Computed values

## clean (0001) facet of Ru, bis(ethylcyclopentadienyl)ruthenium adsorbed on a full inhibitor layer of hexafluoroacetylacetone (enol) (bound by Hhfac → C5HO2F6* + ½ H2; 2.5 per nm²), less one molecule per cell,, supercell area of 1.57 nm²
r2SCAN+rVV10 results
shortest distance from the molecule's C to the surface's Ru: 2.51 angstrom
precursor Ru height above the top non-hydrogen atom of the undisturbed layer: 0.4 angstrom
Bader charge of the adsorbate: 0.45 e